Calculated properties

formula	symmetry	method	net moment [μB/atom]
CsCo3O6	C2, #5	r²SCAN+U	0.00
Fe3F8	C2/m, #12	r²SCAN+U	0.55